Calculated properties

Crystal & Symmetry & System & Theory & Result \\
\hline
Zn2HgS2Te & Cm & - & TASK & electron effective mass m* 0.17 m0 \\
CrNi6Al & P4/mmm & lattice fixed to that of CrNi6Sn & AM05 & electronic density of states near the Fermi level (within about 0.2 eV) 1.027 states/eV per atom; electron spin polarization in an energy window around EF 58.07 % \\